{"compound": "AlBN2", "space_group": "R3m, No. 160", "system": "+1% uniaxial strain along [0001]", "method": "DFT (LDA)", "energy relative to the unstrained cell [meV/atom]": 1.612, "uniaxial stress, positive in tension [GPa]": 6.582}
{"compound": "cubic rubidium telluride", "system": "-3% uniaxial strain along [001]", "method": "DFT (LDA)", "energy relative to the unstrained cell [meV/atom]": 2.392, "uniaxial stress, positive in tension [GPa]": -0.477}